Calculated properties

formula	space group	case	method	result
PtRu	R-3m	-	LDA	electronic DOS in a window of about ±0.2 eV centered on the Fermi energy 1.334 states/eV per atom; average electron speed at the Fermi level 4.541 10⁵ m/s
SnPtS2Te2	P3m1	+2% biaxial strain in the (0001) plane	r²SCAN+D3(BJ)	unit-cell edge length a 3.911 Å; unit-cell edge length c 11.42 Å; crystal density 6.947 g/cm3; average nearest-neighbor distance 2.657 Å; shortest Te–X distance (X in the first shell) 2.665 Å; d$_{max}$ from Te to its first coordination shell 2.672 Å